Calculated properties

With r²SCAN, we obtain for the Se(S)^× defect (site 4 of 4) in rhombohedral ordered CdS0.5Se0.5 (space group R3m, #160) (48-atom cell, from the pure elements) an E_f of 0.11 eV. With PBEsol+DMFT, we obtain for monoclinic Mn2TiS4 (010) (space group Cm, #8) (6.4 Å film) a calculated VBM–CBM gap of 0.00 eV. With PBEsol+U, we obtain for a neutral Sr-on-La antisite in SrLaTi2O6 (space group Pmn21) (40-atom cell) an average DOS within approximately ±0.4 eV of the Fermi level of 0.255 states/eV per atom. With r²SCAN, we obtain for the Ca(Ag) defect in monoclinic AgAuTe (space group C2/m, #12) (1 in 8) an average DOS within approximately ±0.4 eV of the Fermi level of 0.084 states/eV per atom.